1. amorphous InGaZnO4, O atom (bonded to 1 In, 2 Ga and 1 Zn; 3.94 Å from the defect) at interstitial H (charge -1; as H on metal; nearest metals Ga at 1.9 Å, In at 1.9 Å, Ga at 3.2 Å, Ga at 3.2 Å and Ga at 3.4 Å): DFT-r2SCAN (remark: not checked against measurements; a learned potential made the glass; usually not the lowest form at this charge; includes a lasting rearrangement of the glass; without the cell's charged background, about 0.2 eV higher per unit of positive charge; with the core hole its sign may differ) O 1s binding energy shift without final-state effects, relative to the O average in the defect-free film 0.57 eV, initial-state O 1s core-level binding energy shift relative to the same atom in the defect-free structure 0.05 eV